Task: estimate the r²SCAN+D4 result for a silicon-for-arsenic substitution (Si$_\text{As}$) (next to 3 Al and 1 B) in AlB$_{2}$As$_{3}$ (P3m1) (1/27 substitution) (remark: doubtful).
Answer: M$_{tot}$ per cell 0.334 μ_B and largest single-site spin moment (m$_{max}$) 0.032 μ_B

Task: estimate the MS0 result for a hafnium-for-lutetium substitution (Hf$_\text{Lu}$) in thortveitite-type lutetium pyrosilicate (1/6 substitution).
Answer: M$_{tot}$ per cell 1 μ_B

Task: estimate the r²SCAN result for a gold-for-mercury substitution (Au$_\text{Hg}$) in HgTlAsS$_{3}$ (Cmce) (1/4 substitution) (remark: doubtful).
Answer: M$_{tot}$ per cell 0.111 μ_B and largest single-site spin moment (m$_{max}$) 0.030 μ_B

Task: estimate the GGA-PBEsol result for a phosphorus-for-germanium substitution (P$_\text{Ge}$) in Sr$_{3}$GeN$_{3}$ (R-3) (1/6 substitution) (remark: doubtful: the cell isn't fully relaxed).
Answer: M$_{tot}$ per cell 0.000 μ_B and largest single-site spin moment (m$_{max}$) 0.000 μ_B

Q: What does optPBE-vdW give for Hg substituting for Na in Na2ZnSn2S6 (Fdd2) (1 in 8) (remark: doubtful: the moment doesn't fit the electron count, so bands are partly filled on this k-mesh)?
A: The M$_{tot}$ per cell is 0.875 μ_B and the largest single-site spin moment (m$_{max}$) is 0.250 μ_B.

Q: What does N12 give for the neutral hydrogen interstitial (H$_\text{i}$) in In$_{8}$Te$_{2}$Se$_{3}$S$_{3}$ (Pm) (32-site supercell) (remark: doubtful: the moment doesn't fit the electron count, so bands are partly filled on this k-mesh)?
A: The M$_{tot}$ per cell is 0.605 μ_B and the largest single-site spin moment (m$_{max}$) is 0.088 μ_B.

Task: estimate the GGA-PBEsol result for a cadmium-for-thallium substitution (Cd$_\text{Tl}$) in a sheet of TlCaI$_{3}$ (1/6 substitution).
Answer: M$_{tot}$ per cell 1 μ_B and largest single-site spin moment (m$_{max}$) 0.393 μ_B

Task: estimate the r²SCAN+D3(BJ) result for a chlorine-for-selenium substitution (Cl$_\text{Se}$) (next to 1 In and 3 Zn) in AlInZn$_{3}$Se$_{6}$ (R3) (1/18 substitution).
Answer: M$_{tot}$ per cell 1 μ_B and largest single-site spin moment (m$_{max}$) 0.253 μ_B

Q: What does r²SCAN+D3(BJ) give for a chlorine-for-oxygen substitution (Cl$_\text{O}$) (site 4 of 4) in VTi$_{3}$O$_{8}$ (P2/m) (1/32 substitution)?
A: The M$_{tot}$ per cell is 5 μ_B and the largest single-site spin moment (m$_{max}$) is 1.515 μ_B.

Task: estimate the r²SCAN result for the neutral magnesium vacancy (V$_\text{Mg}$) (site 1 of 3) in Ni$_{3}$Mg$_{5}$O$_{8}$ (R-3m) (32-site supercell).
Answer: M$_{tot}$ per cell 9.998 μ_B and largest single-site spin moment (m$_{max}$) 1.631 μ_B

Task: estimate the LDA+U result for the neutral sodium vacancy (V$_\text{Na}$) in sodium hexafluorotitanate (P-31m) (27-site supercell).
Answer: M$_{tot}$ per cell 1 μ_B and largest single-site spin moment (m$_{max}$) 0.162 μ_B

Q: What does GGA-PBEsol give for a silicon-for-gallium substitution (Si$_\text{Ga}$) (4-fold site) in VGa$_{4}$O$_{8}$ (C2/m) (1/8 substitution)?
A: The M$_{tot}$ per cell is 3 μ_B and the largest single-site spin moment (m$_{max}$) is 1.173 μ_B.

Q: What does r²SCAN+D3(BJ)-ATM give for Bi substituting for Te in Cd3SSeTe (Cc) (1 in 6) (remark: doubtful)?
A: The M$_{tot}$ per cell is 0.333 μ_B and the largest single-site spin moment (m$_{max}$) is 0.102 μ_B.

Task: estimate the r²SCAN+rVV10 result for a carbon-for-nitrogen substitution (C$_\text{N}$) in H$_{4}$MnAs$_{3}$NS$_{6}$ (R3) (1/4 substitution).
Answer: M$_{tot}$ per cell 19 μ_B and largest single-site spin moment (m$_{max}$) 4.432 μ_B

Task: estimate the HSE result for a rhenium-for-manganese substitution (Re$_\text{Mn}$) in MnCu$_{4}$Te$_{4}$ (I-42m) (1/4 substitution).
Answer: M$_{tot}$ per cell 12.15 μ_B and largest single-site spin moment (m$_{max}$) 4.367 μ_B

Task: estimate the GGA-PBEsol result for a neutral F interstitial in CdZrF6 (Fm-3m) (32-atom cell).
Answer: M$_{tot}$ per cell 1 μ_B and largest single-site spin moment (m$_{max}$) 0.835 μ_B

Task: estimate the HSE result for a cadmium-for-indium substitution (Cd$_\text{In}$) in Al$_{4}$InP$_{2}$As$_{3}$ (I-4m2) (1/5 substitution) (remark: doubtful).
Answer: M$_{tot}$ per cell 1 μ_B

Q: What does r²SCAN+D3(BJ)-ATM give for V substituting for In in delafossite AgInO2 (R-3m) (1 in 7)?
A: The M$_{tot}$ per cell is 1.999 μ_B and the largest single-site spin moment (m$_{max}$) is 1.624 μ_B.

Q: What does HSE give for the neutral potassium vacancy (V$_\text{K}$) (site 2 of 2) in Cu$_{2}$K$_{4}$AsSb (Amm2) (32-site supercell) (remark: doubtful)?
A: The M$_{tot}$ per cell is 0.249 μ_B and the largest single-site spin moment (m$_{max}$) is 0.030 μ_B.

Task: estimate the r²SCAN result for Br substituting for Pb (site 2 of 2) in Pb3O4 (Pbam) (1 in 12).
Answer: M$_{tot}$ per cell 1 μ_B and largest single-site spin moment (m$_{max}$) 0.178 μ_B

Q: What does GGA-PBEsol give for the neutral scandium self-interstitial (Sc$_\text{i}$) in NiSc$_{7}$I$_{12}$ (R-3) (40-site supercell) (remark: doubtful)?
A: The M$_{tot}$ per cell is 0.215 μ_B and the largest single-site spin moment (m$_{max}$) is 0.169 μ_B.

Task: estimate the HSE12s result for a tin-for-lead substitution (Sn$_\text{Pb}$) in NbFePb$_{2}$O$_{6}$ (I4/mmm) (1/6 substitution) (remark: not the ground state).
Answer: M$_{tot}$ per cell 15 μ_B and largest single-site spin moment (m$_{max}$) 4.296 μ_B

Q: What does r²SCAN give for a manganese-for-silver substitution (Mn$_\text{Ag}$) in PtGaAgO$_{4}$ (Imma) (1/4 substitution)?
A: The M$_{tot}$ per cell is 4.042 μ_B and the largest single-site spin moment (m$_{max}$) is 4.229 μ_B.

Q: What does GGA-PBEsol give for a neutral C vacancy in Cs2MgFeC6N6 (Fm-3m) (32-atom cell)?
A: The M$_{tot}$ per cell is 2 μ_B and the largest single-site spin moment (m$_{max}$) is 1.117 μ_B.